Simulation summary

DFT-HSE06 gives a Ni$_{i}$ center in cuprite (Cu$_2$O) a d$_{NN}$(Ni–O) at q = +1 of 1.88 Å and a d$_{NN}$(Ni–O) at q = 0 of 1.83 Å.
DD-RSH-CAM predicts that interstitial Ni in Pb2ZrTiO6 (R3m) has a d$_{NN}$(Ni–O) at q = +4 of 1.85 Å, a d$_{NN}$(Ni–O) at q = +3 of 1.85 Å, a d$_{NN}$(Ni–O) at q = +2 of 1.99 Å and a d$_{NN}$(Ni–O) at q = +1 of 2.05 Å.
DFT-r2SCAN gives a Ni$_{i}$ center in corundum-type Ga$_2$O$_3$ (remark: this charge state isn't settled) a d$_{NN}$(Ni–O) at q = +4 of 1.87 Å, a d$_{NN}$(Ni–O) at q = +3 of 1.88 Å, a d$_{NN}$(Ni–O) at q = +2 of 2.02 Å and a d$_{NN}$(Ni–O) at q = +1 of 2.02 Å.